Compound; Method; Remark; Decadic logarithm of the forward rate coefficient in s⁻¹ at 200 °C; Decadic logarithm of the forward rate coefficient in s⁻¹ at 300 °C; Decadic logarithm of the forward rate coefficient in s⁻¹ at 400 °C; log10 of the reverse rate constant in s⁻¹ at 300 °C, per site at unit coverages; log10 of the reactive sticking coefficient at 300 °C
reaction CH2NH* → CH2* + NH* on Si/Ti-terminated C54-TiSi2(131) (axes a < b < c); harmonic transition-state theory on optB88-vdW//rev-vdW-DF2; the same calculation in rev-vdW-DF2 missed its lab check on barriers; 3.4; 5.3; 6.7; -5.5; 0.0
elementary step CH2CO* + * → CH2C* + O* on W(110); harmonic transition-state theory on rev-vdW-DF2; this method missed its lab check on barriers; 10.2; 10.8; 11.3; -4.3; 0.0